Calculated properties

- Sc<sub>6</sub>CoNi (Pmmm): r2SCAN density of states N(E) averaged over approximately E<sub>F</sub> ± 0.2 eV 0.762 states/eV per atom, spin polarization ratio near the Fermi energy 46.48 %, maximum atom-resolved spin moment 1.276 Bohr magnetons
- PtSe<sub>2</sub> (Pa-3): r²SCAN+rVV10 ΔH<sub>f</sub> -0.23 eV atom⁻¹
- Pd4Zn3Al (I4/mmm): N12 density of states N(E) averaged over approximately E<sub>F</sub> ± 0.2 eV 0.350 states/eV per atom
- C<sub>6</sub>H<sub>12</sub>N<sub>2</sub>PdS<sub>4</sub> (P-1), -3% (100) biaxial strain: rVV10 (remark: doubtful) electron effective mass 7.79 m_0
- TaV<sub>2</sub>W<sub>2</sub>Si<sub>10</sub> (I4/mmm): r2SCAN calculated band gap 0.00 eV
- V<sub>5</sub>Al<sub>2</sub>C<sub>3</sub> (R-3m): PBEsol density of states N(E) averaged over approximately E<sub>F</sub> ± 0.2 eV 0.504 states/eV per atom, Hill shear modulus 152.2 GPa, Young's modulus E in the Hill approximation 363.6 GPa, single-crystal elastic constant C11 395.6 GPa, single-crystal elastic constant C12 82.73 GPa, single-crystal elastic constant C13 117.8 GPa
- V10Si6C (P-31m): SG4 density of states N(E) averaged over approximately E<sub>F</sub> ± 0.4 eV 0.711 states/eV per atom
- B4NAsSb2 (Amm2): MACE-MPA-0 (machine-learned potential) average volume per atom 14.2 Å³/atom